Simulation summary

When ScAlTa2O8 [I-4] is calculated with DFT (r2SCAN), the volumetric mass density is 7.602 g/cm^3, the average nearest-neighbor distance is 1.885 Å, the length of lattice vector a is 4.885 Å, the lattice parameter c is 10.28 Å and the ⟨d_NN⟩ (Sc site, 8-fold coordination) is 2.237 Å. When V2MoS6 [P-1] is calculated with r²SCAN+rVV10, the volumetric mass density is 3.949 g/cm^3, the average nearest-neighbor distance is 2.304 Å, the length of lattice vector a is 6.479 Å, the unit-cell edge length b is 6.998 Å, the lattice parameter c is 7.843 Å and the ⟨d_NN⟩ (S site, 3-fold coordination) is 2.384 Å. When AgTiTe2 [Cm] is calculated with DFT (r2SCAN), the volumetric mass density is 6.509 g/cm^3, the average nearest-neighbor distance is 2.749 Å, the length of lattice vector a is 6.903 Å, the unit-cell edge length b is 3.989 Å, the lattice parameter c is 7.954 Å and the cell angle beta (conventional cell) is 106.8 °. When Sr4Mg4SnSb3 [Pm] is calculated with DFT (r2SCAN), the volumetric mass density is 4.308 g/cm^3, the average nearest-neighbor distance is 3.079 Å, the length of lattice vector a is 7.905 Å, the unit-cell edge length b is 4.693 Å, the lattice parameter c is 9.681 Å and the cell angle beta (conventional cell) is 90.96 °. When CrGeO3 [Pmma] (non-spin-polarized) is calculated with rVV10, the volumetric mass density is 5.274 g/cm^3 and the average nearest-neighbor distance is 1.905 Å. When In2SnO [P63/mmc] is calculated with DFT (r2SCAN), the volumetric mass density is 7.352 g/cm^3, the average nearest-neighbor distance is 2.651 Å, the length of lattice vector a is 3.290 Å, the lattice parameter c is 17.55 Å and the ⟨d_NN⟩ (O site, 6-fold coordination) is 2.437 Å. When CoIrSi4 [P4/mmm] is calculated with DFT (r2SCAN), the volumetric mass density is 7.295 g/cm^3, the average nearest-neighbor distance is 2.330 Å, the length of lattice vector a is 3.802 Å, the lattice parameter c is 5.725 Å and the ⟨d_NN⟩ (Ir site, 8-fold coordination) is 2.459 Å. When Mg3ZnSe3Te [Pmm2] is calculated with DFT (PBEsol), the volumetric mass density is 3.905 g/cm^3, the average nearest-neighbor distance is 2.559 Å, the length of lattice vector a is 4.210 Å, the unit-cell edge length b is 4.249 Å, the lattice parameter c is 11.95 Å and the ⟨d_NN⟩ (Mg site, 4-fold coordination) is 2.604 Å. We ran DFT (r2SCAN) on Au2CuAsO4 [P1] and found that its volumetric mass density is 8.415 g/cm^3, its average nearest-neighbor distance is 1.828 Å, its length of lattice vector a is 4.963 Å, its unit-cell edge length b is 5.387 Å, its lattice parameter c is 5.508 Å and its avg. 1NN shell distance (Au site) is 2.581 Å. When LaNiSb [P63/mmc] is calculated with DFT (r2SCAN), the volumetric mass density is 7.413 g/cm^3, the average nearest-neighbor distance is 2.792 Å, the length of lattice vector a is 4.400 Å, the lattice parameter c is 17.07 Å and the ⟨d_NN⟩ (Ni site, 7-fold coordination) is 2.975 Å. We ran DFT (r2SCAN) on MgZnO2 [Pmn21] and found that its volumetric mass density is 4.273 g/cm^3 and its average nearest-neighbor distance is 1.966 Å. When Ni8AuPdSn2 [P3m1] is calculated with DFT (PBEsol), the volumetric mass density is 10.95 g/cm^3, the average nearest-neighbor distance is 2.511 Å, the length of lattice vector a is 4.161 Å, the lattice parameter c is 10.21 Å and the ⟨d_NN⟩ (Pd site, 8-fold coordination) is 2.590 Å.